First-principles data

MoC (P-6m2), Ge on Mo's site by PBEsol on r2SCAN geometries (remark: not checked against measurements) -> solution energy (against bulk Ge and bulk Mo) 4.95 eV